heavily Ca-doped ZnO (P6₃mc) at a doping level of 5.9×10²⁰ cm⁻³ (1.39% of Zn replaced), periodic array of neutral dopants, at the undoped r2SCAN lattice, no spin-orbit coupling / TASK on r2SCAN geometries (remark: not checked against measurements) / host-band free-carrier density normalised to the dopant density 0.00
(111) surface of diamond covered with hydrogen except at the reaction site, reaction H(g) + SiH3* → SiH2* + H2(g) (abstraction by a radical) at a surface C atom, a neighbouring C bears H, 0.88 nm² cell / RPBE//r2SCAN+rVV10 (remark: r2SCAN+rVV10 missed its lab check on barriers) / activation energy from the adsorbed state 0.00 eV / transition-state energy relative to the separated reactants 0.09 eV / reverse activation energy from the adsorbed products 0.97 eV / maximum uphill energy along the full pathway through desorption, from any state to any later one 0.09 eV
boundary diffusion of Sc in hcp Ru along the (10-11)[1-210] symmetric tilt boundary / DFT-PBEsol (remark: the same calculation in r2SCAN missed its lab check) / segregation energy from the energetically most favorable site in bulk ruthenium (negative if exothermic) -0.50 eV
HfB2 in #191, Nb dissolved, rich limits set by the pure elements or spontaneous vacancies, ignoring other compounds / RPBE on r2SCAN geometries (remark: not checked against measurements; may not be converged with the cell's size; this route is in doubt) / equilibrium interstitial diffusion activation energy Q in the Hf-rich limit, measured from its lowest-energy site 14.64 eV / equilibrium interstitial diffusion activation energy Q in the B-rich limit, measured from its lowest-energy site 17.57 eV
bare AlN(10-10), C atom (in C2H6N; bonded to 3 H and N; C-N 1.45 Å; one of 2 alike) of reacted Sn(NMe2)4 (split into C4H12N2Sn (on Al and N), C2H6N (on Al and N) and C2H6N (on Al)), coverage 0.59 per nm² / PBEsol ΔSCF on r2SCAN+rVV10 geometries (remark: not checked against measurements; other products may be lower) / C 1s binding energy shift with respect to C bound to 3 H and one N in gas-phase TDMASn -0.43 eV
C dangling bond with three Si back-bonds and added SH near the SiO2 interface on the polar faces of 4H-SiC, 1.0 Å into the 4H-SiC from interface 2, the C face, (000-1), of 4H-SiC against SiO2 / DFT-HSE06 (remark: one site in one model; its depth differs with its charge) / total spin magnetization in charge state 0 0.00 μB
formation of CoH(CH2CHCH2)(CH3O)(CO)2 from Co(CH2CHCH2)(CO)2 and CH3OH by gas-phase oxidative addition / r2SCAN-D4//ωB97X-D3(BJ) (remark: the same calculation in ωB97M-V missed its lab check on transition metals' reaction enthalpies; a species has a lower, rearranged form; the path may end in a higher isomer of the product) / ΔH_rxn at 298 K 46.3 kJ mol⁻¹
m-ZrO2, Nb_Zr-H_i pair, charge -1, spin 1/2, about C1 symmetry, nucleus: H with 1 Nb at 1.77 Å and 1 Zr at 2.25 Å, part of the defect, 1.77 Å from the atom with the most spin / PBEsol on HSE06 geometries / isotropic hyperfine constant a of the ¹H nucleus -27.3 MHz / ¹H dipolar hyperfine coupling T (A∥ = a_iso + 2T) 7.33 MHz / Voronoi spin population of the atom 0.001 electrons
breaking of the Ga-N bond in a cluster model of GaN, GaF2(H2O)-NHGa(OH)2(H2O), on reaction with HF2⁻ in the aqueous phase, 3 further explicit waters, etchant at 1 mol/L, a path on which the metal first binds the new group / ωB97M-V/SMD//B3LYP-D4 (remark: this method missed its lab check; rough, as its top isn't a saddle; the metal has fewer neighbors than in many solids, so may react far more easily than its film; the metal may hold too few waters; ωB97M-V's barriers on metals are below measured ones; forms with a further bridge, which can be much lower, were left out) / activation free energy at 25 °C (largest rise from the reactants or any earlier minimum) 56.5 kJ mol⁻¹ / log10 of the reaction rate per bond in 1/s from the Eyring equation at 25 °C with 1 M etchant 2.9
SiHCl2 on a NiSi(010) surface terminated by both Ni and Si atoms (indexed with b < a < c) / optB88-vdW//rev-vdW-DF2 (remark: the same calculation in rev-vdW-DF2 missed its lab check; some starts fell apart, so it may be short-lived) / reaction energy to form it from the gases HCl, SiH4 and H2 -2.70 eV
Si(001)–Si2N2O interface, N atom (bonded to 2 Si at 1.66 to 1.69 Å with an angle of 138°; 3.5 Å from the defect's centre; 0.3 Å into the Si from the interface) at an N vacancy (charge -1; 3.2 Å into the amorphous Si2N2O from the interface) in a stack / r2SCAN ΔSCF on HSE06 geometries (remark: atoms' shifts narrowly missed their lab check; one small model of the interface; includes this model's interface dipole) / nitrogen 1s binding energy minus its average over the interior of the amorphous Si2N2O lacking the defect -2.51 eV
gaseous Pt(CO)3(SMe2), name: tricarbonyl(dimethyl sulfide)platinum / ωB97M-V//ωB97X-D3(BJ) / C 2p contribution to the orbital occupied by the extra electron in the fragmented anion 62 % / O 2p contribution to the orbital occupied by the extra electron in the fragmented anion 23 % / fraction of the fragmented anion's excess-electron orbital lying outside the occupied free-atom shells 14 % / r_rms of the excess-electron orbital (fragmented anion) 2.4 Å
GaP, As_Ga, charge -1, spin 1/2, about C3v symmetry, nucleus: P with 4 Ga at 2.36 to 2.37 Å, 3.68 Å from the atom with the most spin, mean of 3 alike / r2SCAN on HSE06 geometries / Voronoi spin population of the atom 0.006 electrons
GaN, Co_Ga, charge +1, spin 5/2, about C3v symmetry, nucleus: N with 1 Co at 1.91 Å and 3 Ga at 1.98 to 1.99 Å, 1.91 Å from the atom with the most spin, mean of 3 alike / DD-PBE0 on HSE06 geometries / ¹⁴N isotropic hyperfine coupling constant 6.64 MHz / ¹⁴N anisotropic hyperfine constant b (A∥ = a + 2b) 1.83 MHz / CQ(¹⁴N) 0.18 MHz / Voronoi spin population of the atom 0.359 electrons
amorphous Ta2O5 surface bearing 4.7 OH per square nanometer, etch step HF(g) → F (on 1 Ta) + H (on 1 OH) (HF splitting its H-F bond, starting over Ta and O), 1.27 nm² cell / r2SCAN+rVV10 (remark: one patch of a glass that a learned potential made; the surface is metastable, as it has a lower form) / dipole change Δμ per cell along the outward surface normal (adsorbed-product state minus starting surface) 0.19 e Å
gas-phase dissociation YCl2(NHtBu) → YCl(NHtBu) + Cl / B2GP-PLYP-D3(BJ)//ωB97X-D3(BJ) (remark: not checked against measurements) / bond dissociation energy (BDE) at 0 K 5.35 eV